First-principles data

| compound | symmetry | system | theory | calculated E<sub>g</sub>^dir [eV] |
|---|---|---|---|---|
| Li<sub>2</sub>SiO<sub>3</sub> (lithium metasilicate) | Cmc2<sub>1</sub>, No. 36 | r2SCAN-optimized structure | CAM-B3LYP | 10.84 |